DFT results

anatase titania (I4_1/amd), copper-for-titanium substitution (CuTi), charge -1, spin 1, about D2d symmetry, nucleus: Ti with 6 O at 1.90 to 2.01 Å, 3.01 Å from the atom with the most spin, mean of 4 alike by r2SCAN on HSE06 geometries (remark: hardly checked against measurements for such a metal; in a test radical the isotropic part was over 25% off the all-electron value) => isotropic HFCC of titanium-47 1.07 MHz, ⁴⁷Ti anisotropic hyperfine coupling b (A∥ = a + 2b) 0.19 MHz